DFT results

| Compound | Case | Method | Remark | Result |
|---|---|---|---|---|
| amorphous mixed oxide of indium, gallium and zinc in the atomic proportions 3:2:1 | In atom (bonded to 6 O at 2.06 to 2.40 Å), quenched sample no. 3, free of defects | DFT (r2SCAN) | such values missed their lab check, which had only other elements; a learned potential made the glass | nuclear quadrupole interaction constant C_Q(¹¹⁵In) -204 MHz; quadrupolar asymmetry parameter η_Q 0.19 |
| non-crystalline In-Zn oxide of metal composition In:Zn = 2:1 | In atom (bonded to 6 O; 3.73 Å from the defect) at interstitial H (charge -1; as a hydroxyl; nearest metals Zn at 2.4 Å, In at 2.5 Å, Zn at 2.6 Å, In at 2.8 Å and In at 3.1 Å) | DFT (r2SCAN) | such values missed their lab check, which had only other elements; a learned potential made the glass; metals trap two of the electrons, and in HSE06 such forms are almost never as stable as charge +1; includes a lasting rearrangement of the glass | nuclear quadrupole interaction constant C_Q(¹¹⁵In) 106 MHz; quadrupolar asymmetry parameter η_Q 0.81 |
| non-crystalline In-Zn oxide of metal composition In:Zn = 5:1 | In atom (bonded to 5 O; 3.51 Å from the defect) at interstitial H (charge -1; as H on metal; nearest metals In at 1.8 Å, In at 1.9 Å, In at 3.0 Å, In at 3.5 Å and Zn at 3.6 Å) | DFT (r2SCAN) | such values missed their lab check, which had only other elements; a learned potential made the glass; usually not the lowest form at this charge | nuclear quadrupole interaction constant C_Q(¹¹⁵In) 224 MHz; quadrupolar asymmetry parameter η_Q 0.17 |
| amorphous In-Ga oxide (In:Ga = 1:2) | In atom (bonded to 6 O; 3.82 Å from the defect) at an O vacancy holding two H (charge 0; as two H on metals; the missing O was bonded to 2 In and 1 Ga; nearest metals Ga at 1.9 Å, Ga at 2.7 Å, In at 2.9 Å, Ga at 3.2 Å and In at 3.3 Å) | DFT (r2SCAN) | such values missed their lab check, which had only other elements; a learned potential made the glass | nuclear quadrupole interaction constant C_Q(¹¹⁵In) -183 MHz; quadrupolar asymmetry parameter η_Q 0.47 |
| amorphous In-Ga oxide (In:Ga = 2:1) | In atom (bonded to 5 O; 3.08 Å from the defect) at an O vacancy holding one H (charge -1; as H on metal; the missing O was bonded to 2 In and 1 Ga; nearest metals Ga at 1.6 Å, In at 1.9 Å, In at 2.4 Å, In at 3.1 Å and Ga at 3.1 Å) | DFT (r2SCAN) | such values missed their lab check, which had only other elements; a learned potential made the glass; metals trap two of the electrons, and in HSE06 such forms are almost never as stable as charge +1 | nuclear quadrupole interaction constant C_Q(¹¹⁵In) -181 MHz; quadrupolar asymmetry parameter η_Q 0.20 |
| non-crystalline In-Zn oxide of metal composition In:Zn = 1:2 | In atom (with a share of the trapped electrons; neighbours O at 2.08, 2.09 and 2.15 Å; nearest metal In at 2.66 Å; 3.97 Å from the defect) at interstitial H (charge -1; as a hydroxyl; nearest metals Zn at 2.4 Å, Zn at 2.5 Å, In at 2.9 Å, Zn at 3.0 Å and In at 3.1 Å) | HSE06 on r²SCAN geometries | such values missed their lab check, which had only other elements; a learned potential made the glass; it may ionize in a larger cell; metals trap two of the electrons, and in HSE06 such forms are almost never as stable as charge +1; includes a lasting rearrangement of the glass | nuclear quadrupole interaction constant C_Q(¹¹⁵In) -280 MHz; quadrupolar asymmetry parameter η_Q 0.65 |
| non-crystalline In-Ga oxide of metal composition In:Ga = 3:1 | In atom (bonded to 6 O; 3.58 Å from the defect) at interstitial H (charge -1; as a hydroxyl; nearest metals Ga at 2.4 Å, In at 2.6 Å, In at 2.7 Å, In at 2.8 Å and In at 2.9 Å) | DFT (r2SCAN) | such values missed their lab check, which had only other elements; a learned potential made the glass; metals trap two of the electrons, and in HSE06 such forms are almost never as stable as charge +1; includes a lasting rearrangement of the glass | nuclear quadrupole interaction constant C_Q(¹¹⁵In) 150 MHz; quadrupolar asymmetry parameter η_Q 0.66 |
| amorphous mixed oxide of indium, gallium and zinc in the atomic proportions 2:3:1 | In atom (with a share of the trapped electrons; neighbours O at 2.10, 2.10 and 2.10 Å; nearest metal In at 2.83 Å; 2.84 Å from the defect) at interstitial H (charge -1; as a hydroxyl; nearest metals In at 2.6 Å, Ga at 2.6 Å, In at 2.7 Å, Ga at 2.8 Å and In at 2.8 Å) | DFT (r2SCAN) | such values missed their lab check, which had only other elements; a learned potential made the glass; metals trap two of the electrons, and in HSE06 such forms are almost never as stable as charge +1; includes a lasting rearrangement of the glass | nuclear quadrupole interaction constant C_Q(¹¹⁵In) -172 MHz; quadrupolar asymmetry parameter η_Q 0.86 |
| amorphous mixed oxide of indium, gallium and zinc in the atomic proportions 2:1:3 | In atom (bonded to 5 O; to 6 O without the defect; 2.29 Å from the defect) at an O vacancy holding one H (charge +1; as H on metal; the missing O was bonded to 2 In and 2 Zn; nearest metals Zn at 2.0 Å, In at 2.3 Å, In at 2.3 Å, Zn at 3.0 Å and Zn at 3.1 Å) | HSE06 on r²SCAN geometries | such values missed their lab check, which had only other elements; a learned potential made the glass | nuclear quadrupole interaction constant C_Q(¹¹⁵In) -155 MHz |
| amorphous mixed oxide of indium, gallium and zinc in the atomic proportions 3:1:1 | In atom (with a share of the trapped electrons; neighbours O at 2.23, 2.29, 2.30 and 2.39 Å; nearest metal In at 3.07 Å; 1.78 Å from the defect) at an O vacancy with one H 2.2 Å away (charge -1; as H on metal; the missing O was bonded to 4 In; the metals nearest to the vacant site are In at 1.8 Å, In at 2.0 Å, In at 2.4 Å, In at 2.6 Å and In at 3.7 Å) | LAK on r²SCAN geometries | such values missed their lab check, which had only other elements; a learned potential made the glass; it may ionize in a larger cell; metals trap two of the electrons, and in HSE06 such forms are almost never as stable as charge +1 | nuclear quadrupole interaction constant C_Q(¹¹⁵In) 238 MHz; quadrupolar asymmetry parameter η_Q 0.31 |
| non-crystalline In-Ga oxide of metal composition In:Ga = 1:5 | In atom (bonded to 5 O; 3.67 Å from the defect) at an O vacancy (charge 0; the missing O was bonded to 1 In and 2 Ga; nearest metals Ga at 1.4 Å, In at 1.7 Å, Ga at 2.6 Å, Ga at 3.5 Å and Ga at 3.5 Å) | HSE06 on r²SCAN geometries | such values missed their lab check, which had only other elements; a learned potential made the glass; includes a lasting rearrangement of the glass | nuclear quadrupole interaction constant C_Q(¹¹⁵In) 169 MHz |